Within r²SCAN + T-matrix and Boltzmann transport, a lanthanum dopant on a carbon site in 4H-SiC (4H structure, off-center La_C(h) with charge -1, phonon scattering by carriers excluded, direction-averaged) (remark: this method missed its lab check on dopants that give free carriers; the defect's scattering is probably a little low) is found to have a lattice contribution to the thermal conductivity at 300 K with 1 × 10¹⁷ defects per cm³ of 422 W m⁻¹ K⁻¹, a phonon thermal conductivity at 300 K and a defect density of 1 × 10¹⁸ cm⁻³ of 386 W m⁻¹ K⁻¹, a κL at 300 K with 1 × 10¹⁹ defects/cm³ of 274 W m⁻¹ K⁻¹ and a κL at 300 K with 1 × 10²⁰ defects/cm³ of 113 W m⁻¹ K⁻¹.

Within LC-ωPBE-D3(BJ)/SMD//B3LYP-D4 with no outer waters, the aqueous conversion of [Hg(OH)2(H2O)] (T-shaped, singlet) to [Hg(OH)2] (linear, singlet) (balanced by liquid water) (remark: not checked against measurements) is found to have a change in standard Gibbs free energy at 25 °C of -11.3 kJ/mol.

Within ωB97M-V/C-PCM//B3LYP-D4, the aqueous cleavage of the Si-H bond of SiH(SiH3)2-H (a cluster model of silicon) by water (helped by ethylenediamine) (3 additional explicit water molecules, 1 M etchant, associative mechanism) (remark: this method missed its lab check) is found to have a Gibbs free energy of the reactant complex relative to the separated reactants at 25 °C of 34.6 kJ/mol, a Gibbs free energy change at 25 °C from the separated reactants to transition state 1 (Si-O bond-forming step) of 64.7 kJ/mol, a free energy of the adduct intermediate relative to the isolated reactants at 25 °C of 56.2 kJ/mol, a Gibbs free energy ΔG at 25 °C of the second transition state, in which the Si–H bond breaks and hydrogen is transferred, referenced to infinitely separated reactants of 83.8 kJ/mol and a relative Gibbs energy of the post-reaction complex (25 °C, separated reactants as zero) of -32.8 kJ/mol.

An O atom (bonded to 1 In and 2 Zn; 3.31 Å from the defect) at an O vacancy (charge +2; the missing O was bonded to 2 Ga and 2 Zn; nearest metals Zn at 2.1 Å, Ga at 2.3 Å, Ga at 2.4 Å, Zn at 2.4 Å and Ga at 2.9 Å) in amorphous InGaZnO4 of low density (5.53 g/cm³) was studied in LAK on r²SCAN geometries (remark: such values missed their lab check; a learned potential made the glass), where its oxygen-17 quadrupolar coupling C_Q equals 4.87 MHz.

Within one-shot HSE06 on r²SCAN+rVV10 orbitals and geometries, a free-standing (100) film of 6 cation layers cut from monoclinic (P21/c) Hf0.5Zr0.5O2 (Hf and Zr in alternate planes, at -3% biaxial strain, bare) (remark: not checked against measurements) is found to have a γ_surf (mean of both faces, relative to the equally strained crystal) of 1.81 J/m^2, an energy relative to the unstrained bulk monoclinic (P21/c) phase of 565.4 meV per cation and a parent-crystal energy at the film's strain, referenced to the bulk monoclinic P21/c phase at zero strain of 80.2 meV per cation.

A C atom (in C8H10ORu; bonded to O and Ru, and to 2 Ru of the surface) of reacted RuCpEt(CO)2 (split into C8H10ORu (on Ru) and CO (on Ru)) on bare Ru(0001) (coverage 0.99 per nm²) was studied in r²SCAN on r²SCAN+rVV10 geometries (remark: other products may be lower), where its ground-state q_Bader(C) equals 0.65 e, its atoms-in-molecules (AIM) charge on C with the core vacancy present and its charge counted equals -0.05 e and its change in adsorbate Bader electron population from the ground state to the core-hole state (overestimates electron transfer) equals 1.03.

Within ωB97M-V/SMD//B3LYP-D4, the intermediate in the aqueous cleavage of the Si-O bond of Si(OH)3-OAs(OH)2 (a cluster model of arsenic-doped oxide) by F⁻ (3 further explicit waters, etchant at 1 mol/L, associative path; at this point: adduct) is found to have a WBI of the Si–O bond to the leaving group of 0.56, a charge of the central Si in Knizia's intrinsic atomic orbital scheme of 1.88 e, an intrinsic atomic orbital (IAO) charge of the departing oxygen of -0.94 e and a Wiberg bond index of the newly formed Si–F bond of 0.46.

Within r2SCAN, an In atom (bonded to 6 O at 2.11 to 2.26 Å) in amorphous In-Zn oxide (In:Zn = 1:1) (defect-free, quenched sample 2) (remark: such values missed their lab check, which had only other elements; a learned potential made the glass) is found to have an indium-115 quadrupolar coupling C_Q of -138 MHz and a quadrupolar asymmetry of 0.62.

Sb-doped 4H-SiC (P6₃mc, 1.56% of Si sites substituted, 7.6×10²⁰ cm⁻³) (neutral dopant in a periodic supercell, hexagonal site with 4 C neighbors, undoped r2SCAN lattice parameters, 3m site symmetry, without SOC) was studied in TASK on r²SCAN geometries (remark: not checked against measurements; another form is close in energy, and other methods may prefer it), where its Fermi level position above the CBM (pristine host, same electron density, compensating jellium) equals 0.337 eV.

an O vacancy in amorphous In-Ga-Zn oxide (In:Ga:Zn = 1:3:6) (154-atom sample no. 6) was studied in HISS + transition-state theory with r²SCAN prefactors (remark: a learned potential made the glass; not checked against measurements; corrected for the glass's own relaxation), where its log10 D (cm²/s) at 100 °C, q = +2 equals -21.9, its log10 D (cm²/s) at 200 °C, q = +2 equals -18.0, its log10 D (cm²/s) at 300 °C, q = +2 equals -15.5 and its log10 D (cm²/s) at 400 °C, q = +2 equals -13.7.

Within optB88-vdW//r²SCAN+rVV10, the reaction HfCp(NMe2)3 → C11H22HfN3* + H* (by C-H scission; HfCp(NMe2)3 = (cyclopentadienyl)tris(dimethylamido)hafnium) on bare Co(0001) surface (0.84 nm² surface unit cell) (remark: r2SCAN+rVV10 missed its lab check on barriers; crowded by its periodic images) is found to have an activation barrier from the adsorbed state of 0.70 eV and an apparent activation energy relative to the separated reactants of -0.94 eV.

Within PBEsol, the TiN(100)-supported Pd_2 cluster (bare support) (lowest-energy structure found, unreacted with the surface) (remark: the same calculation in r2SCAN+rVV10 missed its lab check) is found to have an energy gain per atom on clustering of isolated adatoms (positive if clustering is favourable) of 0.36 eV, a single-atom removal energy, referenced to an isolated adatom on the surface of 0.71 eV, a formation energy per atom relative to the bulk metal of 1.27 eV and a cluster binding energy per atom with respect to atoms in vacuum (> 0 if bound) of 3.17 eV.

a parallel bilayer of HfS2 on GaS in AbbA AbC stacking (bottom-up stacking notation, uppercase anions, strained into a commensurate 1×1 cell) was studied in rev-vdW-DF2 (remark: not checked against measurements), where its electrostatic potential offset between vacuum plateaus (top minus bottom) equals -132.2 mV.

Within rev-vdW-DF2//r²SCAN+rVV10, the reaction Mo(CO)6 → Mo(CO)5* + CO* at a full inhibitor layer of 2,2,6,6-tetramethyl-3,5-heptanedione (enol) (bound by Hthd → C11H19O2* + ½ H2; 1.3 per nm²), less one molecule per cell, on bare Mo(110) surface (1.54 nm² surface unit cell) (remark: not checked against measurements; from a constrained structure, not a true saddle) is found to have an apparent activation energy relative to the separated reactants of -4.69 eV, an activation barrier from the adsorbed state of 0.05 eV and a transition-state destabilization by the inhibitor (positive if raised), inhibited minus uninhibited surface at their respective best sites of -0.07 eV.

Within ωB97M-V//PBE0-D3(BJ), the gas-phase reaction As(NiPr2)3 → As(NHiPr)(NiPr2)2 + propene (remark: not checked against measurements) is found to have a ΔH(298 K) of reaction of 46.7 kJ/mol, a G(products) − G(reactants) at 298 K and 1 bar of -16 kJ/mol, a G(products) − G(reactants) at 500 K and 1 bar of -59 kJ/mol and a G(products) − G(reactants) at 700 K and 1 bar of -100 kJ/mol.

Within r²SCAN+rVV10, the band of the C-H stretch of CH bonded to three C (4 modes per cell) at the reacting site after the step C-H* + MoO2Cl2 → C-MoO2Cl* + HCl on diamond(111), with one H on each top C atom (0.9 nm² cell) (remark: the product may have lower forms) is found to have a harmonic frequency ω of the band's lowest-frequency mode of 2997 1/cm and an upper end of the band's harmonic frequency range of 3020 1/cm.